DFT results

r2SCAN+rVV10 predicts that a single Ru adatom on 1 ML pseudomorphic Pd/Cu(100) (remark: the adatom is metastable, as it's lower once it enters or rearranges the surface; the adatom is partly embedded, or the surface buckles under it; the added element's arrangement is assumed) has a minimum adatom–Pd distance in the ground-state adsorption geometry of 2.52 angstrom, a Δz from the clean surface's topmost atom, at the most stable binding site of 1.65 angstrom, a Bader charge at the most stable site of 0.39 e and an adatom local spin magnetic moment, magnitude, by Hirshfeld analysis at the energetically most favourable site of 2.94 Bohr magnetons.
PBEsol predicts that Cu/Pd(100) (single adatom) has a minimum adatom–Pd distance in the ground-state adsorption geometry of 2.48 angstrom, a Δz from the clean surface's topmost atom, at the most stable binding site of 1.48 angstrom, a Bader charge at the most stable site of 0.20 e and an adatom local spin magnetic moment, magnitude, by Hirshfeld analysis at the energetically most favourable site of 0.00 Bohr magnetons.
r2SCAN+rVV10 predicts that a lone Ru adatom on Ru(0001) capped with one pseudomorphic Pd monolayer (remark: the added element's arrangement is assumed) has an adatom–Pd bond length (shortest) at the lowest-barrier diffusion transition state of 2.46 angstrom, a perpendicular height at the transition state for the most favourable hop, referenced to the clean surface's highest atom of 1.96 angstrom, a Bader charge in the transition state (TS) of the easiest hop of 0.35 e and an abs(μ_spin) on the adatom (Hirshfeld, easiest-hop saddle) of 3.04 Bohr magnetons.